First-principles data

formula & system & theory & remark & mean bulk-based ionization potential (IP) of the top and bottom surfaces [eV] \\
\hline
isolated slab with 5 metal-atom layers built from bulk Fm-3m HfO$_{2}$ in the (100) orientation & clean surface, symmetry-constrained & one-shot HSE06 on r2SCAN+rVV10 orbitals and geometries & this method missed its lab check; keeps its phase only while its symmetry is held; the k-mesh can miss a band edge & 8.76 \\
free-standing (010) slab of polar orthorhombic (Pca21) ZrO$_{2}$ with 6 cation layers & P ∥ c, 2 × (O → NH) per face, 27 Å² cell & r2SCAN+rVV10 & the same calculation in HSE06 missed its lab check; sensitive to the arrangement of H; the k-mesh can miss a band edge & 6.19 \\